Computed values

pristine aluminum (100) surface, one impact of a neutral 50 eV Ar atom, incident perpendicular to a 0 K slab, targeted 0.1 Å from the uppermost Al atom, undeflected path passing 0.10 Å from a top Al atom and 1.90 Å from one 2.1 Å below the top, depths positive below and negative above the uppermost host atom; r2SCAN molecular dynamics (remark: one trajectory, not a mean); lattice kinetic energy of the slab at time 31.5 fs 37.87 eV; lattice kinetic energy of the slab at time 61 fs 23.32 eV; lattice kinetic energy of the slab at time 146.3 fs 5.66 eV; lattice kinetic energy of the slab at time 196.9 fs 5.28 eV; lattice kinetic energy of the slab at time 215.8 fs 4.64 eV; lattice kinetic energy of the slab at time 253.5 fs 4.82 eV
zincite (zinc oxide), potassium-on-zinc substitution, charge 0, spin 1/2, about Cs symmetry, nucleus: O with 3 Zn at 2.04 to 2.07 Å and 1 K at 2.39 Å, with the most spin; HSE06 hybrid DFT; ¹⁷O hyperfine coupling (Axx + Ayy + Azz)/3 -55.0 MHz; uniaxial hyperfine constant b of the oxygen-17 nucleus (A∥ = a + 2b) -125 MHz; nuclear quadrupole coupling constant of ¹⁷O -13.1 MHz; η_EFG 0.01; Voronoi spin population of the atom 0.840 electrons; integrated s spin density inside the atomic PAW sphere 0.013 electrons
Si(CH2Cl)(CH3)2-OSiH3(aq), reactant state, dash marks the bond to be attacked; ωB97M-V/SMD//B3LYP-D4; Wiberg bond index of the Si–O bond to the leaving group 0.73; net atomic charge of the silicon centre from intrinsic atomic orbitals 1.59 e; IAO charge on the leaving O -1.00 e; highest occupied molecular orbital (HOMO) energy -9.965 eV; E(LUMO) (may correspond to a diffuse state) 0.876 eV
interstitial O atom in the vicinity of the a-HfO2/a-InGaZnO4 interface, in a-InGaZnO4, 1.6 Å from interface 1, bonded to 1 In, 1 O and 1 Zn for q = 0, to 1 Hf, 1 In and 1 Zn for q = -2; HISS (remark: one site in one model; shallow levels aren't counted; includes a wider rearrangement of the stack); thermodynamically stable charge state with EF at the valence band maximum of amorphous InGaZnO4 0.00 e; defect charge state with the Fermi level at the conduction band edge of amorphous InGaZnO4 -2 e
BN [F-43m], interstitial Pt; r2SCAN meta-GGA (remark: the guest may have taken a host atom's site); Bader charge of the Pt atom in charge state +1 -0.95 e; Bader charge of the Pt atom in charge state 0 -1.09 e; Bader charge of the Pt atom in charge state -1 0.42 e
hydroxylated β-Ga2O3(010) surface (5.8 terminal OH nm⁻², 5.8 bridging OH nm⁻²), reaction O-GaEt2* + OH → O-GaEt(OH)* + Et (ligand's substitution by a radical; following O-H* + GaEt3 → O-GaEt2* + C2H6; the grafted Ga is bonded to one O and one OH of the surface), slab model with a 1.37 nm² lateral cell; HSE06-D3(BJ)//r2SCAN+rVV10 (remark: not checked against measurements); reaction energy ΔE, separated reactants → separated products -1.80 eV; reaction energy at the most stable site found, from separated reactants to separated products -2.34 eV; reaction energy from separated reactants to adsorbed products, before desorption -2.17 eV; ΔE_des of the gaseous product 0.37 eV
unsupported (201) nanosheet comprising 8 cationic layers of antipolar Pbca-ZrO2, indices for (a, b, c) = (10.1, 5.3, 5.1) Å, 6 H2O(ads) per 75 Å² on each side; r2SCAN+rVV10 (remark: the same calculation in HSE06 missed its lab check; some molecules are loosely bound and turn easily; sensitive to the arrangement of H; the k-mesh can miss a band edge); mean bulk-based ionization potential (IP) of the top and bottom surfaces 7.12 eV
a 6-layer stack of WS2 in AbA BcB CaC BcB CaC BcB stacking, sites lettered from the bottom, anions in capitals; HSE06 on r2SCAN+rVV10 geometries (remark: not checked against measurements); zone-center VBM energy with the top-side vacuum level set to zero -5.481 eV; layer-projected weight of the valence band maximum (VBM) on layer 1 from the bottom 2 %; layer-projected weight of the valence band maximum (VBM) on layer 2 from the bottom 14 %; layer-projected weight of the valence band maximum (VBM) on layer 3 from the bottom 31 %; layer-projected weight of the valence band maximum (VBM) on layer 4 from the bottom 30 %; layer-projected weight of the valence band maximum (VBM) on layer 5 from the bottom 19 %
one oxygen atom on suspended defect-free monolayer 1H-WSe2, at the deepest site; HSE06-D3(BJ) on r2SCAN+rVV10 geometries (remark: a lower site may be missing); theoretical Γ–Γ electronic gap with 81 membrane atoms per supercell 2.10 eV
cubic C (carbon) [Fd-3m, #227], Ti_C at the 90° Shockley partial, Burgers vector 1/6⟨112⟩, line along ⟨110⟩, glide plane (111), core structure: glide set, with the double-period reconstruction, one defect per 10.1 Å of line; HSE06 on r2SCAN geometries (remark: the same calculation in r2SCAN missed its lab check in Si); binding energy to the dislocation in charge state 0 (positive = attractive) 4.07 eV; binding energy to the dislocation in charge state -1 (positive = attractive) 4.90 eV
NH3-promoted aqueous hydrolysis of the Si-O bond at Si(OH)2-O in the SiO2 ring model Si(OH)2O(SiH2O)3, 3 extra explicit H2O, [etchant] = 1 M, associative pathway; ωB97M-V/SMD//B3LYP-D4 (remark: this method missed its lab check); ΔE_elec of the reactant complex vs. separated reactants -63.4 kJ mol⁻¹; electronic energy of the first saddle point (Si–O bond making with H transfer) relative to the separated-reactant asymptote -24.8 kJ mol⁻¹; ΔE_elec of the intermediate (adduct) vs. separated reactants -49.4 kJ mol⁻¹; electronic energy of the second saddle point (Si-O breaking) relative to the separated-reactant asymptote -17.4 kJ mol⁻¹; electronic energy of the post-reactive complex measured from the reactants at infinite separation -62.3 kJ mol⁻¹
low-density a-InGaZnO4 model with ρ = 4.75 g·cm⁻³, Ga atom (with a share of the trapped electrons; neighbours O at 1.85, 1.97, 2.06 and 2.27 Å; nearest metal Zn at 2.74 Å; 1.43 Å from the defect) at an O vacancy (charge 0; the missing O was bonded to 2 In and 1 Ga; nearest metals Ga at 1.4 Å, In at 2.0 Å, In at 2.0 Å, Ga at 3.1 Å and Zn at 3.1 Å); LAK on r2SCAN geometries (remark: such values missed their lab check; a learned potential made the glass); ⁷¹Ga quadrupolar coupling constant C_Q -20.8 MHz; quadrupolar asymmetry 0.64
the reaction RuOF4* → RuF4* + O* on Ru(0001) precovered with 13.8 Al per nm², 1.02 nm² cell; RPBE//rev-vdW-DF2 (remark: an adsorbed state may be short-lived; it may split as it lands; no saddle, as the path falls straight to the products; further bonds break past the saddle; the top lies below the separated reactants or products); energy of the highest point on the proposed path relative to the adsorbed reactant -0.07 eV
initially bare α-Al2O3(1-102), after replacing 4.1 O per nm² by S, periodic surface cell, 1.22 nm² in area; HSE06//r2SCAN+rVV10; vacuum level shift relative to the unmodified surface, referenced to the electrostatic potential deep in the slab 1.68 eV
GB diffusion of Pt in the Σ5 (310)[001] symmetric tilt GB of fcc Rh; r2SCAN meta-GGA (remark: this method missed its lab check); Pt_Rh–V_Rh pair migration barrier along [001] 1.04 eV; Pt_Rh–V_Rh pair migration barrier along [1-30] 1.08 eV; Pt interstitial(cy) migration barrier along [1-30] 0.59 eV
aminated m-HfO2(001) surface with bridging NH2 and bridging OH coverages of 3.8 and 3.8 nm⁻², respectively, surface Hf atom (bonded to 5 O, and to O of the adsorbate; 1.4 Å below the adsorbate-free surface's top heavy atom) beside reacted atomic O (turned into H2NO (with NH2 from the slab, on Hf)), coverage = 0.95/nm2; r2SCAN ΔSCF on r2SCAN+rVV10 geometries (remark: its lab check passed, but had no case like this; the surface is metastable, as it has a lower form; its calibration, in a metal, may not carry over; other products may be lower; less sure for a transition metal in a compound); Hf 4f7/2 BE (vs. E_vac of the adsorbate-free surface, one-point calibration to experiment) 20.65 eV
hexagonal La2O3 [P-3m1], Al on La's site next to Zr on La's site, charge 0, spin 1/2, about Cs symmetry, nucleus: La with 7 O at 2.37 to 2.78 Å, 6.43 Å from the atom with the most spin, mean of 2 alike; PBEsol on HSE06 geometries (remark: hardly checked against measurements for such a metal; this charge is never the stable one; the isotropic part lacks core polarization); isotropic part of the ¹³⁹La hyperfine tensor 10.8 MHz; ¹³⁹La dipolar hyperfine term A_dip (A∥ = A_iso + 2A_dip) -0.17 MHz
4H-SiC, Mn incorporated on the C sublattice, manganese shifted off the quasicubic carbon position in the 4H phase, akin to an interstitial with an adjacent vacancy, net charge +2, 3 unpaired electrons; HSE06 (partly with r2SCAN force constants) + T-matrix (remark: not checked against measurements; the defect's scattering is probably a little low; a charged defect's resonance can depend on the cell's size; leaves out scattering by the defect's spin or reorientation; from a small supercell, whose images affect the defect strongly); lowest phonon resonance frequency (sharp or broad resonance) in the scattering phase shifts 4.1 THz
α-cristobalite SiO2(101) with 4.9 single silanols per nm², reaction O-AlMe(OiPr)* + H2O → O-AlMe(OH)* + iPrOH (co-reactant's ligand exchange; following O-H* + AlMe2(OiPr) → O-AlMe(OiPr)* + CH4; the grafted Al is bonded to one O and one OH of the surface), 1.63 nm² cell; r2SCAN+rVV10; slab HOMO energy vs. vacuum before reaction -6.75 eV; lowest unoccupied energy level of the starting slab with respect to vacuum -1.47 eV; change in outward dipole moment per cell from the initial surface to the transition state 0.37 e Å
reaction Hf(CH3O)(MeCp)2(CH3)* + H* → Hf(MeCp)2(CH3)* + CH3OH* on Hf/N-terminated HfN(100); optB88-vdW//rev-vdW-DF2 (remark: the same calculation in rev-vdW-DF2 missed its lab check; the barrier may be far too high, as the path may not begin at the reactant's lowest pose); activation barrier with respect to the separately adsorbed reactants 2.87 eV
β-Si3N4(0001) with 6.0 NH2 and 6.0 NH per nm², etch step (*N)2(*NH)SiBr + HF(g) + H2O(g) → (*N)2SiBrF···*NH2 + H2O(g) (HF adding across the Si-N back bond (to *NH), with H2O as the proton's relay), 1.50 nm² cell; RPBE//r2SCAN+rVV10 (remark: r2SCAN+rVV10 missed its lab check on barriers; a proton is already shared or passed in the adsorbed state); reaction barrier measured from the adsorbed initial state 1.96 eV
N on C's site with added H near the interface of nitrided SiO2 on the polar faces of 4H-SiC, interface 1, nitrided SiO2 against the Si face ((0001)) of 4H-SiC, 1.4 Å into the 4H-SiC; TASK (remark: one site in one model; the same calculation in HSE06 missed its lab check); (0/-1) charge transition level above the VBM of 4H-SiC 2.94 eV
scandium and phosphorus co-doped HfO2, antipolar orthorhombic phase (Pbca), at 6.25% and 6.25% of cation sites, respectively, fully relaxed Hf28Sc2P2O64 supercell, one special quasi-random structure; HSE06 on r2SCAN+rVV10 geometries (remark: not checked against measurements); total energy relative to the ferroelectric orthorhombic phase (Pca21) 13.2 meV per formula unit
pristine (0001) facet of Ti, ordered monolayer of the carboxylic acid C7H6O2 (R-COOH → RCOO* + ½ H2, R = phenyl), 3.85 molecules/nm², 2 per cell; rev-vdW-DF2 (remark: not checked against measurements; r2SCAN+rVV10's magnetism here may be an artefact; a carboxylate has bent over, and binds through its carbon too; without spin, though the layer may be magnetic); reaction energy per molecule relative to the uncoated surface and gas-phase molecules (negative = favorable) -5.12 eV; SAM formation energy per area vs the unfunctionalized surface and gas-phase precursor (favorable when negative) -19.7 eV/nm²